Calculated properties

## alpha-aluminium oxide, F-on-O substitution, charge state -1
DFT (r2SCAN) results
remark: such values missed their lab check, which had only other elements
initial-state Al 2p core-level binding energy shift relative to the pristine crystal for an atom 1.6 Å from the defect center: -0.38 eV
initial-state Al 2p core-level binding energy shift relative to the pristine crystal for an atom 1.8 Å from the defect center: -0.24 eV
initial-state Al 2p core-level binding energy shift relative to the pristine crystal for an atom 2.2 Å from the defect center: -0.44 eV
initial-state Al 2p core-level binding energy shift relative to the pristine crystal for an atom 2.4 Å from the defect center: -0.90 eV
initial-state Al 2p core-level binding energy shift relative to the pristine crystal for an atom 2.9 Å from the defect center: -0.38 eV
initial-state Al 2p core-level binding energy shift relative to the pristine crystal for an atom 3.6 Å from the defect center: -0.70 eV

## wurtzite AlN [P63mc], Ge on Al's site, charge +1
DFT (r2SCAN) results
remark: such values missed their lab check, which had only other elements
Al 2p core-electron binding energy shift ΔCEBE referenced to defect-free bulk (initial-state model, mean of 11 atoms at a distance of 3.1 Å from the defect centre): 0.56 eV